{"formula": "tetragonal WCs2Br4F2", "sg": "I4/mmm, tetragonal", "xc": "r²SCAN+U+rVV10", "me* [m_0]": 12.00}
{"formula": "monoclinic Cd5MgCl12", "sg": "C2/m, monoclinic", "xc": "r²SCAN+rVV10", "me* [m_0]": 0.41}
{"formula": "stannite HgCu2GeTe4", "sg": "I-42m, tetragonal", "xc": "HSE06+SOC", "me* [m_0]": 0.17}
{"formula": "orthorhombic VTlK2O4", "sg": "Pmmn, orthorhombic", "xc": "r2SCAN", "me* [m_0]": 1.40}